Simulation summary

We ran r2SCAN, at 0 K, by one route on Sb₄AsF₁₅ (space group Ama2) and found that its spontaneous polarisation is 39.4 μC/cm².